DFT results

Q: What does DFT (r2SCAN) give for Lu₂O₃/InSb (remark: a learned potential made the glass; this method failed its lab check)?
A: The mass density of the insulator is 9.266 g/cc and the high-frequency dielectric constant of the insulator is 3.665.

Task: estimate the DFT (r2SCAN) result for Hf₀.₉Ca₀.₁O₁.₉/4H-SiC (remark: a learned potential made the glass).
Answer: mass density of the insulator 8.513 g/cc and high-frequency dielectric constant of the insulator 4.005

Task: estimate the DFT (r2SCAN) result for Ge₀.₄Zr₀.₆O₂/Si (remark: a learned potential made the glass; this method failed its lab check).
Answer: mass density of the insulator 4.411 g/cc and high-frequency dielectric constant of the insulator 3.537

Q: What does DFT (r2SCAN) give for BN₀.₆O₀.₆/GaN (remark: a learned potential made the glass)?
A: The mass density of the insulator is 1.727 g/cc and the high-frequency dielectric constant of the insulator is 2.635.